{"compound": "ThHg6", "space_group": "R-3", "system": "(21-31) surface", "method": "DFT (r2SCAN)", "surface energy [J/m2]": 0.45}
{"compound": "monoclinic SrBiBS₄ (101)", "space_group": "C2/m, monoclinic", "method": "r2SCAN+rVV10", "surface energy [J/m2]": 0.36}
{"compound": "Ni2GeO4", "space_group": "Fd-3m", "system": "(100) surface", "method": "r2SCAN+U", "remark": "may be polar", "surface energy [J/m2]": 1.70}
{"compound": "orthorhombic CdInSbTe (122)", "space_group": "Pmn2₁, orthorhombic", "method": "DFT (r2SCAN)", "surface energy [J/m2]": 0.36}
{"compound": "cubic Zr₃Ni₃Sb₄ (111)", "space_group": "I-43d, cubic", "system": "NM calculation", "method": "DFT (r2SCAN)", "remark": "may be polar", "surface energy [J/m2]": 1.46}
{"compound": "TcCo2In4", "space_group": "P4/mmm", "system": "(113) surface", "method": "DFT (r2SCAN)", "surface energy [J/m2]": 1.20}
{"compound": "Ba2AlGe2", "space_group": "Ibam", "system": "(010) surface", "method": "DFT (r2SCAN)", "surface energy [J/m2]": 0.35}
{"compound": "rhombohedral Mn₂FeTaO₆ (01-15)", "space_group": "R3, rhombohedral", "method": "DFT (r2SCAN)", "remark": "may be polar", "surface energy [J/m2]": 1.22}
{"compound": "orthorhombic CaRhIn (101)", "space_group": "Pnma, orthorhombic", "method": "DFT (r2SCAN)", "surface energy [J/m2]": 0.93}
{"compound": "rhombohedral Fe₄Co₃ (10-14)", "space_group": "R-3m, rhombohedral", "method": "DFT (r2SCAN)", "surface energy [J/m2]": 2.77}
{"compound": "cubic Y₄MgIr (111)", "space_group": "F-43m, cubic", "method": "DFT (r2SCAN)", "surface energy [J/m2]": 1.03}
{"compound": "hexagonal Sc₂AlB₂ (10-11)", "space_group": "P-6m2, hexagonal", "method": "DFT (r2SCAN)", "surface energy [J/m2]": 1.53}
{"compound": "tetragonal CaMg₄Au₂ (210)", "space_group": "P4₂/mnm, tetragonal", "method": "DFT (r2SCAN)", "surface energy [J/m2]": 0.89}
{"compound": "rhombohedral K₄MnBr₆ (02-21)", "space_group": "R-3c, rhombohedral", "method": "DFT (r2SCAN)", "surface energy [J/m2]": 0.20}
{"compound": "trigonal palladium metaarsenate (PdAs₂O₆)", "space_group": "P-31m, trigonal", "system": "(0001) surface", "method": "DFT (r2SCAN)", "surface energy [J/m2]": 0.93}
{"compound": "AgHgS", "space_group": "C2/m", "system": "(201) surface", "method": "DFT (r2SCAN)", "surface energy [J/m2]": 0.18}